Calculations on gaseous CH3C(CH3)C(CH3)CH3 with PBE0-D3(BJ) yield a total dipole moment of 0.00 D, a HOMO eigenvalue of -6.35 eV, a calculated HOMO-LUMO gap of 6.18 eV, a zero-point vibrational energy of 429.6 kJ/mol and a standard entropy S° at 298 K of 357 J/(mol K). With ωB97X-D3(BJ), we obtain for gaseous RuH2(PF3)3 a total dipole moment of 1.02 D. With ωB97M-V without VV10//ωB97X-D3(BJ), we obtain for gaseous AlCl(NH2) (name: amidochloroaluminium) a permanent dipole moment of 2.26 D. Calculations on gaseous Y(dmp)3 (dmp: 3-dimethylaminopropyl) with PBE0-D3(BJ) yield a permanent dipole moment of 2.80 D, a HOMO energy, E_HOMO of -4.77 eV, a calculated HOMO–LUMO gap of 4.44 eV, a ZPVE of 1310.0 kJ/mol, a standard entropy S° at 298 K of 690 J/(mol K) and a harmonic wavenumber of the strongest infrared band of 2979 cm^-1. Calculations on gaseous Rh(EtCp)(C2H4)2 with PBE0-D3(BJ) yield a permanent dipole moment of 1.15 D, a HOMO energy, E_HOMO of -5.62 eV, a calculated HOMO–LUMO gap of 5.25 eV, a ZPVE of 656.0 kJ/mol, a standard entropy S° at 298 K of 474 J/(mol K) and a harmonic wavenumber of the strongest infrared band of 3130 cm^-1. Calculations on gaseous CF3C≡CH (name: 3,3,3-trifluoropropyne) with ωB97M-V without VV10//ωB97X-D3(BJ) yield a permanent dipole moment of 2.34 D and a rotationally averaged electronic polarisability in the static limit of 5.64 Å3. Calculations on gaseous Nb(OH)5 with PBE0-D3(BJ) yield a permanent dipole moment of 1.40 D, a HOMO energy, E_HOMO of -8.68 eV, a calculated HOMO–LUMO gap of 7.06 eV, a ZPVE of 175.0 kJ/mol, a standard entropy S° at 298 K of 400 J/(mol K) and a harmonic wavenumber of the strongest infrared band of 710 cm^-1. Calculations on an isolated pair of neutral N and Ne atoms (lowest electronic state found, positive if the Ne end is positive) with scalar-relativistic r2SCAN yield a μ(R = 1.3 Å) of 2.84 D, a μ(R = 1.4 Å) of 2.40 D, a μ(R = 1.5 Å) of 1.59 D, a μ(R = 1.6 Å) of 1.24 D, a μ(R = 1.8 Å) of 0.73 D and a μ(R = 2 Å) of 0.41 D. Calculations on gaseous cyclo[C(CH3)(SiI3)CHCHCHCH] with PBE0-D3(BJ) yield a total dipole moment of 1.97 D, a HOMO eigenvalue of -6.78 eV, a calculated HOMO-LUMO gap of 4.77 eV, a zero-point vibrational energy of 302.5 kJ/mol and a standard entropy S° at 298 K of 485 J/(mol K). With ωB97M-V without VV10//ωB97X-D3(BJ), we obtain for gaseous SnH2(CO) (name: carbonyldihydridotin) a permanent dipole moment of 1.22 D. With scalar-relativistic r2SCAN, we obtain for a neutral Si atom interacting with a neutral Ar atom in vacuum (lowest electronic state found, positive if the Ar end is positive) a μ(R = 0.15 Å) of -2.64 D, a μ(R = 0.2 Å) of -1.42 D, a μ(R = 0.25 Å) of 0.73 D, a μ(R = 0.3 Å) of 0.98 D, a μ(R = 0.35 Å) of 0.74 D and a μ(R = 0.4 Å) of -0.78 D. Calculations on gaseous [Y(OMe)3]2 with PBE0-D3(BJ) yield a permanent dipole moment of 0.03 D, a HOMO energy, E_HOMO of -7.14 eV, a calculated HOMO–LUMO gap of 6.22 eV, a ZPVE of 647.8 kJ/mol, a standard entropy S° at 298 K of 762 J/(mol K) and a harmonic wavenumber of the strongest infrared band of 1197 cm^-1. Calculations on an isolated pair of neutral S and Sr atoms (lowest electronic state found, positive if the Sr end is positive) with scalar-relativistic r2SCAN yield a μ(R = 0.2 Å) of 0.05 D, a μ(R = 0.25 Å) of -1.24 D, a μ(R = 0.3 Å) of -1.62 D, a μ(R = 0.35 Å) of -1.27 D, a μ(R = 0.4 Å) of -0.77 D and a μ(R = 0.45 Å) of -0.56 D. With PBE0-D3(BJ), we obtain for gaseous [Au(Me-amd)]2 (Me-amd: N,N'-dimethylacetamidinato) a permanent dipole moment of 0.00 D, a HOMO energy, E_HOMO of -5.10 eV, a calculated HOMO–LUMO gap of 4.77 eV, a ZPVE of 700.1 kJ/mol, a standard entropy S° at 298 K of 593 J/(mol K) and a harmonic wavenumber of the strongest infrared band of 1617 cm^-1. Calculations on gaseous Mo(C5H4tBu)2(Se2) (from the crystal with space group P21/c, 4 formula units per primitive cell) with rev-vdW-DF2 yield a permanent dipole moment of 5.57 D, an average length of the Mo–Se bonds of 2.615 Å and an average length of the Mo–C bonds of 2.326 Å. Calculations on gaseous PH2I with PBE0-D3(BJ) yield a permanent dipole moment of 1.25 D, a HOMO energy, E_HOMO of -7.23 eV, a calculated HOMO–LUMO gap of 5.37 eV, a ZPVE of 46.5 kJ/mol, a standard entropy S° at 298 K of 276 J/(mol K) and a harmonic wavenumber of the strongest infrared band of 2410 cm^-1.